First-principles data

r2SCAN+rVV10 predicts that a parallel-plate capacitor of wurtzite-type GaN(0001) with both W(110) plates grounded (8 cation planes thick, bcc W strained to fit the film, single domain, at the interface that the polarization points toward) (remark: not checked against measurements; an interface reacted; the film reconstructed here) has an interfacial Ga–W contact density (Ga in the film, W in the electrode) of 27.4 per nm², a smallest interatomic separation between film-side Ga and electrode-side W of 2.67 Å and a mean contact distance d(Ga_film–W_electrode) of 2.97 Å.